ωB97X-D3(BJ) predicts that gaseous ReBr5 (name: rhenium pentabromide) has a q_Hirshfeld(Re) of 0.33 e, a least positive Hirshfeld partial charge among the bromine atoms of -0.16 e, a most positive bromine Hirshfeld atomic charge of 0.00 e, a Hirshfeld spin population ρ_spin(Re) of 1.48, a lowest Hirshfeld spin population on a single Br atom of 0.04 and a highest bromine atomic spin population (Hirshfeld) of 0.20. ωB97X-D3(BJ) predicts that gaseous ReCl⁻ (sextet, anion of: rhenium monochloride) has a q_Hirshfeld(Re) of -0.53 e, a q_Hirshfeld(Cl) of -0.47 e, a Hirshfeld spin population ρ_spin(Re) of 4.82 and a Hirshfeld spin population ρ_spin(Cl) of 0.18. ωB97X-D3(BJ) predicts that gaseous ReO2Cl⁺ (doublet, cation of: chlorodioxorhenium) has a q_Hirshfeld(Re) of 1.07 e, a charge on each oxygen atom by Hirshfeld partitioning of -0.11 e, a q_Hirshfeld(Cl) of 0.14 e, a Hirshfeld spin population ρ_spin(Re) of 0.90, a Hirshfeld spin population ρ_spin of each O of 0.03 and a Hirshfeld spin population ρ_spin(Cl) of 0.03. ωB97X-D3(BJ) predicts that gaseous Re(NMe2)⁺ (sextet, cation of: (dimethylamido)rhenium) (remark: a ground state's spin is unsure) has a q_Hirshfeld(Re) of 0.80 e, a Hirshfeld (stockholder) charge on the dimethylamido moiety of 0.20 e, a Hirshfeld spin population ρ_spin(Re) of 4.56 and a Hirshfeld spin population on the dimethylamido ligand of 0.44.